Q: What does r2SCAN give for Y3Cu2Zn4 (C2/m, no. 12)?
A: The formation energy from the elements is -0.4 eV/atom.

Q: What does r2SCAN give for Ta4Nb3 (P6/mmm, no. 191)?
A: The calculated bandgap energy is 0.0 eV.

Q: What does optB88-vdW give for a neutral Hf vacancy (VHf) (site 1 of 2) in Hf3ZrNb2N6 (P-6m2, no. 187) (48-atom host supercell)?
A: The near-Fermi-level density of states (DOS, window half-width ≈ 0.4 eV) is 0.276 states/eV per atom.

Task: estimate the PBEsol+DMFT result for substitutional Nb on the Co site (NbCo) in CoPt3 (Pm-3m, no. 221) (dopant: Nb, 25%).
Answer: largest persistent d-electron local moment in the paramagnet 1.747 μB and largest instantaneous d-electron local moment 1.946 μB

Task: estimate the r2SCAN result for Ag3Pt2Cu3 (C2/m, no. 12).
Answer: formation energy from the elements 0.0 eV/atom

Task: estimate the PBEsol result for LiNbO3-type MgTiO3 (R3c).
Answer: electron effective mass m* 1.82 m_0

Task: estimate the r2SCAN+rVV10+SOC result for substitutional Zr on the Hf site (ZrHf) in Co2HfSi2 (I4/mmm, no. 139) (substituted fraction x = 1/5).
Answer: near-Fermi-level density of states (DOS, window half-width ≈ 0.4 eV) 0.478 states/eV per atom

Task: estimate the LDA result for substitutional P on the N site (PN) (site 3 of 3) in Ga2NAs (Pm, no. 6) (substituted fraction x = 1/6) (remark: doubtful: it includes the strain energy of another functional's geometry).
Answer: substitution energy -0.2 eV

Task: estimate the r2SCAN+D3(BJ)-ATM result for the (001) facet of Ti2Nb3N5 (C2/m, no. 12) (19.4 Å thick).
Answer: calculated bandgap energy 0.0 eV

Q: What does HSE12s give for the (110) facet of Ti3Nb2C2N3 (I4/mmm, no. 139) (8.6 Å thick) (remark: doubtful: it includes the strain energy of another functional's geometry)?
A: The surface energy γ is 1.5 J m⁻².

Q: What does optB88-vdW give for the (110) facet of Au4Ag3Al (P4/mmm, no. 123) (4.2 Å thick) (remark: doubtful)?
A: The near-Fermi-level density of states (DOS, window half-width ≈ 0.2 eV) is 0.372 states/eV per atom.

Task: estimate the N12 result for the (010) facet of Ca2SiS4 (Fddd, no. 70) (11.9 Å thick).
Answer: valence band maximum below the vacuum level 5.8 eV